interstitial F in amorphous In-Ga-Zn oxide (In:Ga:Zn = 1:2:1), at a site where it rests at charge -1 as a fluoride ion, with F bonded to Ga at 2.16 Å, Zn at 2.17 Å, In at 2.31 Å, Fermi level at the conduction band minimum, against ½F2 by DD-PBE0 (remark: a learned potential made the glass; not checked against measurements; one site in one model; includes a lasting rearrangement of the glass) → energy required to form the defect in charge state -1 -3.48 eV
solution equilibrium C4H6O4 ⇄ C4H5O4⁻ + H⁺ (solvent: water), ligand, in any protonation state: succinate by ωB97M-V/C-PCM//B3LYP-D4 with no outer waters and a literature proton hydration energy (remark: the same calculation in ωB97M-V/SMD missed its lab check) → pK_a at 25 °C 8.3
gas-phase reaction SiHCl3 + HN(CH3)2 → SiHCl2N(CH3)2 + HCl by ωB97M-V//ωB97X-D3(BJ) → molar reaction enthalpy ΔrH at T = 298 K 13.9 kJ/mol, ΔG_rxn (100 °C, 1 bar) 17.8 kJ/mol, ΔG_rxn (200 °C, 1 bar) 19.2 kJ/mol, ΔG_rxn (300 °C, 1 bar) 20.5 kJ/mol, ΔG_rxn (400 °C, 1 bar) 21.7 kJ/mol
reaction Ni(CO)4* → Ni(CO)3* + CO* on Al/Ni-terminated NiAl(110) precovered with 4.3 CO per nm², simulation cell of 0.94 nm² in the surface plane by harmonic transition-state theory on r2SCAN+rVV10//rev-vdW-DF2 (remark: the same calculation in rev-vdW-DF2 missed its lab check on clean surfaces' barriers; any barrier to entering the layer is left out; may be too fast, as any rise to the separated fragments isn't counted) → log10(reaction probability per collision from the gas) at 300 °C, site blocking by the layer ignored -0.5
gas-phase reaction GaMe2(acac) → GaMe(acac) + Me, acac: acetylacetonato by r2SCAN-D4//PBE0-D3(BJ) (remark: not checked against measurements) → bond dissociation enthalpy, ΔH_298 305.0 kJ/mol
InGaZnO4 quenched into the amorphous state at 270 K ps⁻¹, O atom (bonded to 1 In and 3 Zn; 3.61 Å from the defect) at an O vacancy holding two H (charge +2; as one H on metal and a hydroxyl; the missing O was bonded to 2 In and 2 Zn; nearest metals Zn at 1.7 Å, Zn at 1.9 Å, In at 2.9 Å, In at 3.4 Å and Ga at 3.5 Å) by HSE06 on r2SCAN geometries (remark: such values missed their lab check; a learned potential made the glass; includes a lasting rearrangement of the glass) → ¹⁷O quadrupolar coupling constant C_Q 1.55 MHz
gas-phase dissociative ionization e⁻ + IrCp(CO)(SMe2) → IrCp(SMe2) + CO⁺ + 2 e⁻ by PBE0-D3(BJ)//ωB97X-D3(BJ) (remark: not checked against measurements; a ground state's spin is unsure) → 0 K thermochemical threshold energy 17.10 eV
gas-phase reaction AlH2I → AlH2 + I by PBE0-D3(BJ) (remark: not checked against measurements) → enthalpy change for the reaction at 298 K 344.0 kJ/mol, reaction entropy ΔS at T = 298 K and p = 1 bar 121 J/(mol K)
polar orthorhombic (Pca21) ZrO2 with Gd on 3.12% of the cation sites, Sc on 3.12% of the cation sites and compensating vacancies on 1.56% of the O sites, stress-free, one quasi-random Zr30GdScO63 cell by LDA (remark: not checked against measurements) → cell length a 5.214 Å, lattice parameter b 5.028 Å, cell parameter c 5.054 Å
reaction Ru(EtCp)(dmpd)* + O* → Ru(EtCp)* + CH3C(CH2)CHC(CH3)CH2O* on Ru(0001), dmpd: 2,4-dimethylpentadienyl by optB88-vdW//rev-vdW-DF2 (remark: this method puts whole depositions too far uphill; an adsorbed state has a lower form, perhaps behind a barrier) → energy change of the surface reaction, each species adsorbed on its own -1.59 eV
the reaction HCOO* → CO2* + H* on Rh(111) precovered with 6.0 CO per nm², 1.01 nm² cell by RPBE//rev-vdW-DF2 (remark: not checked against measurements) → energy change of the surface reaction, each species adsorbed on its own -0.35 eV
Nb4CoSi [P4/mcc], r2SCAN structure by r2SCAN + SOC → product of bulk resistivity and electron mean free path for current along a, with constant mean free path 18.9 ×10⁻¹⁶ Ω m², ρ₀λ product along c (constant mean free path approximation) 13.4 ×10⁻¹⁶ Ω m², ρλ (constant λ, from direction-averaged σ) 16.6 ×10⁻¹⁶ Ω m²